Calculated properties

clean NiAl(110) slab, S atom (bonded to H and C, and to Ni of the surface) of intact adsorbed EtSH, adsorbed at an areal density of 1.08/nm² by RPBE ΔSCF on r2SCAN+rVV10 geometries (remark: not checked against measurements) => core-level S 2p3/2 binding-energy shift (relative to S bonded to H and C in gaseous EtSH, after adding the adsorbate-free surface's work function) -0.87 eV